DFT results

Sc2AsPSe8 [C2] / r²SCAN+D3(BJ) / formation energy -0.7 eV per atom
CoSb2 [I4/mcm] / r²SCAN+rVV10 / formation energy 0.3 eV per atom [experiment: CoSb2 (P21/c): formation enthalpy -13 kcal/mol (single crystal, 298 K)]
Cd2SrTeO6 [R-3] / PBEsol+D3(BJ) (remark: doubtful: it includes the strain energy of another functional's geometry) / formation energy -1.6 eV per atom
B2 AlNi, -1% uniaxial strain along [110] / PBEsol / density of states within about 0.2 eV of the Fermi level 0.414 states/eV per atom / mean Fermi velocity 6.982 10⁵ m/s / energy relative to the unstrained cell 0.954 meV/atom / uniaxial stress, positive in tension -2.529 GPa